{"formula": "K₂ZrIrO₆", "sg": "Fm3̄m, #225", "xc": "r²SCAN", "N(EF) with SOC [per eV per atom]": 0.10, "cohesive energy including spin-orbit coupling [eV/atom]": 5.14}
{"formula": "Mg2Pd3Au3", "sg": "Pmmm", "xc": "r²SCAN", "N(EF) with SOC [per eV per atom]": 0.19}
{"formula": "Cu2NpI6", "sg": "C2/m", "xc": "r²SCAN+U+rVV10", "N(EF) with SOC [per eV per atom]": 0.48}
{"formula": "Sc₆OsZn₅", "sg": "Cmmm, #65", "xc": "r²SCAN", "N(EF) with SOC [per eV per atom]": 0.64, "cohesive energy including spin-orbit coupling [eV/atom]": 3.72}
{"formula": "UOs₄B₄", "sg": "I4₁/acd, #142", "xc": "r²SCAN", "N(EF) with SOC [per eV per atom]": 0.27}
{"formula": "YHfPd4Al2", "sg": "P-6m2", "xc": "r²SCAN", "N(EF) with SOC [per eV per atom]": 0.60}
{"formula": "Ni2Pt3", "sg": "P-1", "xc": "r²SCAN", "N(EF) with SOC [per eV per atom]": 0.90, "cohesive energy including spin-orbit coupling [eV/atom]": 4.99}
{"formula": "Zr₅W", "sg": "Cm, #8", "xc": "r²SCAN", "N(EF) with SOC [per eV per atom]": 1.16, "cohesive energy including spin-orbit coupling [eV/atom]": 5.82}
{"formula": "Nb5Ir4Pt", "sg": "P4/mmm", "xc": "r²SCAN", "N(EF) with SOC [per eV per atom]": 0.77, "cohesive energy including spin-orbit coupling [eV/atom]": 6.86}
{"formula": "Sb₁₆Se₃", "sg": "R3̄m, #166", "xc": "r²SCAN+rVV10", "N(EF) with SOC [per eV per atom]": 0.10}
{"formula": "HfPtAu₂", "sg": "Pmmn, #59", "xc": "r²SCAN", "N(EF) with SOC [per eV per atom]": 0.42}
{"formula": "Ta₂PdSe₇", "sg": "C2/m, #12", "xc": "r²SCAN+rVV10", "N(EF) with SOC [per eV per atom]": 0.10}
{"formula": "SrScPt₂Ga₂", "sg": "P3̄m1, #164", "xc": "r²SCAN", "N(EF) with SOC [per eV per atom]": 0.51}
{"formula": "TaNbAs₂", "sg": "Imm2, #44", "xc": "r²SCAN", "N(EF) with SOC [per eV per atom]": 0.05}
{"formula": "CaRhSbO₆", "sg": "P3̄1c, #163", "xc": "r²SCAN", "N(EF) with SOC [per eV per atom]": 0.21}
{"formula": "Ca₃Au₂Pb", "sg": "P4/mmm, #123", "xc": "r²SCAN", "N(EF) with SOC [per eV per atom]": 0.46}